Computed values

1. decomposition of surface-bound CNC(CH3)NC to surface-bound CNC(CH2)NC and hydrogen adatom on Ru(0001): r2SCAN+rVV10//rev-vdW-DF2 (remark: the same calculation in rev-vdW-DF2 missed its lab check) reaction barrier measured from the adsorbed reactant 0.68 eV
2. Me-amd* + SiH3* formation from SiH3N(C(CH3)(NCH3))(CH3)* on a (111)-oriented Cu surface, Me-amd: N,N'-dimethylacetamidinate: optB88-vdW//rev-vdW-DF2 (remark: the same calculation in rev-vdW-DF2 missed its lab check; it probably has a faster way to split) reaction barrier measured from the adsorbed reactant 0.44 eV, TS energy vs. gas-phase reactant -0.40 eV
3. SiClF* → SiCl* + F* on the Si-terminated (10-11) surface of hexagonal MoSi2: optB88-vdW//rev-vdW-DF2 (remark: the same calculation in rev-vdW-DF2 missed its lab check) reaction barrier measured from the adsorbed reactant 0.42 eV
4. decomposition of surface-bound SiH2F to surface-bound SiHF and hydrogen adatom on Mo(321): rev-vdW-DF2 (remark: this method missed its lab check) reaction barrier measured from the adsorbed reactant 0.07 eV
5. the reaction CCN* → CN* + C* on Al-terminated θ-CuAl2(001): optB88-vdW//rev-vdW-DF2 (remark: the same calculation in rev-vdW-DF2 missed its lab check; the surface itself rearranges) reaction barrier measured from the adsorbed reactant 1.95 eV
6. the reaction NH2* → NH* + H* on Co/Si-terminated CoSi(100): optB88-vdW//rev-vdW-DF2 (remark: the same calculation in rev-vdW-DF2 missed its lab check) reaction barrier measured from the adsorbed reactant 1.54 eV
7. the reaction NH3* → NH2* + H* on Ir(111) precovered with 1.9 (EtCp) per nm², 1.61 nm² cell: RPBE//rev-vdW-DF2 reaction barrier measured from the adsorbed reactant 1.47 eV, reverse barrier height, Eb,rev, from products at infinite separation on the surface 1.21 eV
8. the reaction cyclo[C(CH2CH3)(SiH2)CHCHCHCH]* → (EtCp)* + SiH2* on Si-terminated NiSi2(111): r2SCAN+rVV10//rev-vdW-DF2 (remark: the same calculation in rev-vdW-DF2 missed its lab check) reaction barrier measured from the adsorbed reactant 1.10 eV
9. cleavage of chlorine from surface-bound SiCl2OH, with SiClOH and Cl both staying adsorbed, on Mo3Si(110) terminated by silicon: RPBE//rev-vdW-DF2 reaction barrier measured from the adsorbed reactant 0.33 eV
10. decomposition of surface-bound CH3C(O)O to surface-bound CH2C(O)O and hydrogen adatom on Rh(211): r2SCAN+rVV10//rev-vdW-DF2 (remark: the same calculation in rev-vdW-DF2 missed its lab check; the slab's lower magnetic state isn't used) reaction barrier measured from the adsorbed reactant 1.03 eV
11. SiI2CH3* → SiICH3* + I* on the Si-terminated C54-TiSi2(111) surface: optB88-vdW//rev-vdW-DF2 (remark: the same calculation in rev-vdW-DF2 missed its lab check) reaction barrier measured from the adsorbed reactant 0.10 eV
12. the reaction SiHI* → SiI* + H* on Ni/Si-terminated NiSi(111): rev-vdW-DF2 (remark: this method missed its lab check; the saddle has no imaginary mode on a rigid slab) reaction barrier measured from the adsorbed reactant 0.50 eV